1. MnCo₂Pb intermetallic [Fm3̄m, #225]: GGA-PBEsol atomic volume 13.5 A^3/atom